According to HSE06 with r2SCAN's spin-orbit shift, monolayer GaSe stacked on monolayer GeH has a calculated lower sheet's gap of 1.952 eV and a calculated upper sheet's gap of 2.983 eV.
According to r2SCAN with HSE06 band edges, Ca3Al on amorphous SiO2 (remark: a learned potential made the glass; doubtful) has a hole barrier of 6.342 eV.
According to r2SCAN+rVV10, Fd-3m MgCu2(111) on P6222 TaGe2(0001) has a work of separation of 3.46 J/m², a shortest distance across of 2.41 Å and a contact potential of -0.02 eV.
At the r2SCAN+rVV10 level, Pbam PbZrO3(100) on R-3m Ba3Nb2O8(01-12) shows a work of separation of 1.03 J/m², a shortest distance across of 2.05 Å and an interface dipole of -0.05 eV.
According to r2SCAN+rVV10 with HSE06 band edges, Pnma PtSi(101) on Pm-3m KNiF3(110) (remark: this method failed a lab check: a barrier's change between two metals on one substrate) has an electron barrier of 2.64 eV and a hole barrier of 3.60 eV.
At the r2SCAN+rVV10 level, trigonal HfS2(0001) on orthorhombic KAs(010) shows a work of separation of 0.44 J/m², a shortest distance across of 3.02 Å and an interface dipole of 3.09 eV.
At the r2SCAN+rVV10 with HSE06 band edges level, I-42m Cu2ZnSiTe4(001) on P4/nmm AcOCl(001) shows a valence offset (film less substrate) of 3.09 eV and a conduction offset (film less substrate) of -1.72 eV.
According to r2SCAN+rVV10, Sb(0001) on a rutile-structured TiO2(101) substrate has a spacing of 2.79 Å.
According to r2SCAN+rVV10, MgAl2S4 on WS2 has a binding energy of 14.77 meV/Å², a spacing of 3.38 Å and an interface dipole of -0.089 eV.
According to HSE06+SOC, the In0.5Al0.5P/In0.125Al0.875As0.6875P0.3125 interface, coherently strained to (001)-oriented GaAs has an electron barrier from the first layer into the second of -0.038 eV, a hole barrier from the first layer into the second of -0.174 eV, a calculated first layer's gap of 2.199 eV and a calculated second layer's gap of 1.988 eV.
According to r2SCAN+rVV10, Mo(110) on Li2O(111) (antifluorite structure) (remark: this method failed a lab check: a work of adhesion's change between two substrates) has a work of separation of 0.61 J/m², a work of adhesion (at most twice the metal's surface energy) of 0.61 J/m² and a contact angle of 145 degrees.
At the r2SCAN+rVV10 with HSE06 band edges level, orthorhombic NdRhO3(100) contacted by 413 MAX phase AlTi4N3(0001) (remark: this method failed a lab check: a barrier's change between two metals on one substrate; 4f levels left out) shows an electron barrier of 0.63 eV and a hole barrier of 1.64 eV.